DFT-r2SCAN gives Ca(SCN)2 (space group C2/c, no. 15) a mean Bader basin volume V_Bader of Ca of 13.4 Å3, a mean Bader basin volume V_Bader of C of 9.7 Å3, a mean Bader basin volume V_Bader of N of 17.7 Å3 and a mean Bader basin volume V_Bader of S of 26.6 Å3.
DFT-r2SCAN predicts that V6MnNi (space group Pm-3) has a mean Bader basin volume V_Bader of V of 11.5 Å3, a mean Bader basin volume V_Bader of Mn of 15.9 Å3 and a mean Bader basin volume V_Bader of Ni of 16.1 Å3.
DFT-r2SCAN predicts that Ti2NbAu (space group P4/mmm, no. 123) has a mean Bader basin volume V_Bader of Ti of 11.6 Å3, a mean Bader basin volume V_Bader of Nb of 20.5 Å3 and a mean Bader basin volume V_Bader of Au of 24.3 Å3.
r2SCAN+U gives SrBi4Fe5O15 (space group P1) a mean Bader basin volume V_Bader of Sr of 16.2 Å3, a mean Bader basin volume V_Bader of Bi of 19.1 Å3, a mean Bader basin volume V_Bader of Fe of 8.2 Å3 and a mean Bader basin volume V_Bader of O of 13.2 Å3.
DFT-r2SCAN predicts that Cs2UAs2O9 (space group Pmmn, no. 59) has a mean Bader basin volume V_Bader of Cs of 37.5 Å3, a mean Bader basin volume V_Bader of U of 15.2 Å3, a mean Bader basin volume V_Bader of As of 8.6 Å3 and a mean Bader basin volume V_Bader of O of 18.0 Å3.
r2SCAN+rVV10 gives BaSr2ThSe7 (space group Imm2, no. 44) a mean Bader basin volume V_Bader of Ba of 24.7 Å3, a mean Bader basin volume V_Bader of Sr of 20.8 Å3, a mean Bader basin volume V_Bader of Th of 20.7 Å3 and a mean Bader basin volume V_Bader of Se of 34.5 Å3.
DFT-r2SCAN gives CaCuAu4Ga2 (space group R-3m, no. 166) a mean Bader basin volume V_Bader of Ca of 14.0 Å3, a mean Bader basin volume V_Bader of Cu of 10.8 Å3, a mean Bader basin volume V_Bader of Au of 23.4 Å3 and a mean Bader basin volume V_Bader of Ga of 15.0 Å3.
DFT-r2SCAN predicts that VSn2 (space group P6222, no. 180) has a mean Bader basin volume V_Bader of V of 14.1 Å3 and a mean Bader basin volume V_Bader of Sn of 24.0 Å3.